1. orthorhombic Ba2Sr2MoRuO8 [Amm2]: DFT (r2SCAN) (remark: doubtful: it includes the strain energy of another functional's geometry) ΔH_mix relative to BaSrRuO4 (I4mm) and BaSrMoO4 (I4mm) -85.01 meV atom⁻¹